We ran HSE06 on MgZn₂P₂ in P3̄m1, No. 164 and found that its assured complexity factor of the electrons in HSE06 is 6.6, its assured density-of-states mass of the electrons in HSE06 is 0.81 mₑ, its least vertical distance from the electrons' band to the next, near its edge, in HSE06, up to 5 eV is 1.01 eV and its mean mass of the heavier carrier in HSE06 is 0.81 mₑ. We ran HSE06 on TlBiSe₂ (thallium bismuth diselenide) in R3̄m, No. 166 and found that its assured complexity factor of the electrons in HSE06 is 0.8, its assured density-of-states mass of the electrons in HSE06 is 0.12 mₑ, its least vertical distance from the electrons' band to the next, near its edge, in HSE06, up to 5 eV is 1.54 eV and its mean mass of the heavier carrier in HSE06 is 0.18 mₑ.